Computed values

Within r²SCAN, As substituting for S (site 1 of 3) in Cu2ZnSiS4 [Pmn21] (1 in 16) is found to have an a-axis length of 7.285 Å, a unit cell dimension b of 6.466 Å, a lattice parameter c of 6.154 Å, an avg. dopant–NN distance (4 neighbors) of 2.341 Å and a change in average atomic volume of 1.139 %.
In substituting for Sn (next to 3 S and 3 Te) in Pb3Sn2S2Te3 [Cm] (1 in 6) was studied in PET-OMAD-S (machine-learned potential), where its ΔE_sub equals 0.10 eV.
a (101)-oriented PdGd2BaO5 surface [P4/mbm, No. 127] (6.5 Å film) was studied in HSE06, where its maximum atom-resolved spin moment equals 6.935 μB.
Within r2SCAN+SOC, a (100)-oriented W2Nb surface [Cmmm, No. 65] (9.5 Å film) is found to have an electronic density of states near the Fermi level (within about 0.2 eV) of 0.798 states/eV per atom.
a (100)-oriented MnSr2O3F surface [P4/nmm, No. 129] (5.7 Å film) was studied in PBEsol (remark: not the ground state), where its work function equals 2.46 eV.
Within r2SCAN+SOC, a Zr(Sr) center in Ga3Pd2Sr [P6/mmm, No. 191] (25% Zr) is found to have an electronic density of states near the Fermi level (within about 0.4 eV) of 0.444 states/eV per atom.
A sheet of CuAs2Se [P3m1, No. 156] (2 layers) was studied in r2SCAN+D3(BJ), where its electronic density of states near the Fermi level (within about 0.2 eV) equals 0.402 states/eV per atom.
A neutral Ir vacancy in SrIrZnGa [R3m] (32-atom cell, from the pure elements) was studied in SevenNet-l3i5 (machine-learned potential), where its energy of formation equals 1.13 eV.
Within HSE12, the (110) surface of ScAgCuIn [F-43m] (6.9 Å film) (remark: doubtful: it includes the strain energy of another functional's geometry) is found to have an E_surf of 1.27 J m-2.
The (101) surface of V2MoRu3 [P4/mmm] (11.1 Å film) was studied in HSE06, where its electronic density of states near the Fermi level (within about 0.2 eV) equals 0.325 states/eV per atom, its spin polarization near the Fermi level equals 1.71 % and its maximum atom-resolved spin moment equals 2.046 μB.
Within r²SCAN, a v(Pd)^{×} center (site 5 of 5) in Pd12VY3 [P4/mmm, No. 123] (32-atom cell) is found to have an avg. 1NN radial relaxation around the defect (+ outward, − inward) of -0.081 Å and a max. displacement of host atoms of 0.297 Å.
Within HSE06, a (010)-oriented CdAg2SiSeTe3 surface [Cm, No. 8] (17.5 Å film) is found to have a calculated band gap of 1.43 eV.
a (001)-oriented Ir6Hf5Mg surface [Immm, No. 71] (13.0 Å film) was studied in PBEsol, where its E_surf equals 2.18 J m-2.
A V(Zr)^{×} center (site 2 of 3) in Zr5C3N2 [R-3m, No. 166] (40-atom cell, from the pure elements) was studied in HSE06 (remark: doubtful: it includes the strain energy of another functional's geometry), where its energy of formation equals 6.37 eV.
Within BEEF-vdW, a neutral Ba vacancy in Ba2PdAu3Ga4 [P-4m2] (30-atom cell) is found to have an electronic density of states near the Fermi level (within about 0.4 eV) of 0.517 states/eV per atom.
A V(As)^{×} center (site 1 of 3) in Ga3B3NAs5 [P2, No. 3] (24-atom cell, from the pure elements) was studied in r²SCAN, where its energy of formation equals 0.82 eV.
A V(Mg)^{×} center (14-fold site) in Ag3Mg4Ge [R-3m, No. 166] (32-atom cell) was studied in OFR2, where its electronic density of states near the Fermi level (within about 0.4 eV) equals 0.285 states/eV per atom.
Within PBEsol, an Al(Ti)^{×} center (site 1 of 2) in AlTi2C [R3m, No. 160] (64-atom cell, from the pure elements) is found to have an energy of formation of 1.86 eV.
Within r²SCAN, a Cl(Te) center (site 6 of 8) in ordered Cd0.375Zn0.625Te [Cm, No. 8] (1 in 24) is found to have a calculated widest DOS gap near the Fermi level EF of 0.987 eV and a calculated HOMO-LUMO energy gap ΔEHL of 0.000 eV.
Within MACE-MPA-0 (machine-learned potential), a N(P) center in CdSiP2 chalcopyrite (1 in 16) is found to have a ΔE_sub of 0.02 eV.
Within r²SCAN, AlCo8Nb2Ti [Fmm2, No. 42] is found to have an excess enthalpy over a mechanical mixture of Pmmm Ti3Co8Al and Pmmm Nb3Co8Al of 33.28 meV atom⁻¹.
A V(Pt)^{×} center (next to 6 Se) in ordered SnPtS0.5Se3.5 [P1, No. 1] (36-atom cell, from the pure elements) was studied in TPSS (remark: doubtful: it includes the strain energy of another functional's geometry), where its energy of formation equals 2.69 eV.
CsLi2H3O3 [P21/m] was studied in DD-r2SCANH, where its calculated widest DOS gap near the Fermi level EF equals 8.581 eV and its calculated HOMO-LUMO energy gap ΔEHL equals 8.581 eV.
Sc substituting for Ti in TiRh3 [Pm-3m] (1 in 8) was studied in PET-OMat-S (machine-learned potential), where its ΔE_sub equals 0.15 eV.